When C6H5BrN2O (space group P21/c) is calculated with r²SCAN+rVV10, the average electron effective mass is 6.50 mₑ.
When CsCuF4 (cesium copper fluoride) (space group #140) is calculated with r²SCAN, the volume per atom is 19.7 Å³ per atom.
When BaSnAs2 (space group I4/mcm) is calculated with r²SCAN+rVV10, the interband ε2 at 3 eV is 13 and the interband ε2 at 5 eV is 12.
We ran r²SCAN on intermetallic Sc5Pt6Sn (space group #71) and found that its interband ε2 at 0.5 eV is 90, its interband ε2 at 0.75 eV is 67, its interband ε2 at 1 eV is 45, its interband ε2 at 1.25 eV is 25, its interband ε2 at 1.5 eV is 15 and its interband ε2 at 2 eV is 9.5.
We ran r²SCAN+rVV10 shifted to the HSE06 gap on Cs2SBr4 (space group I4/mmm) and found that its direct absorption edge (α = 1 μm⁻¹) is 3.78 eV, its calculated absorption threshold measured from the band-gap energy is 0.81 eV, its direct absorption edge (α = 10 μm⁻¹) is 3.83 eV, its absorption coefficient at 589 nm from direct transitions is 0.00 per μm and its limiting efficiency of a 0.5-micrometre-thick solar cell based on the direct absorption spectrum is 0.9 %.
We ran r²SCAN+rVV10 on NaCeSeS (space group R3m) and found that its energy above the ground-state hull is 4 meV atom⁻¹, its atomization energy per atom is 4.82 eV atom⁻¹ and its mass density is 4.39 g cm⁻³.
When intermetallic Sr2Pd5Pt5 (space group #47) is calculated with r²SCAN, the R at λ = 450 nm is 62 %, the R at λ = 550 nm is 63 %, the R at λ = 633 nm is 64 % and the R at λ = 650 nm is 65 %.
We ran r²SCAN on Sr2ZnInO5 (strontium zinc indium oxide) (space group #36) and found that its rate of change of the band gap with pressure is 0.5 meV/GPa, its calculated slope of Eg versus the natural logarithm of volume is -0.06 eV, its calculated dE_g^dir/d ln V is -0.06 eV, its logarithmic derivative of the magnetic moment with respect to volume is 0.15 and its bulk modulus of elasticity is 115 GPa.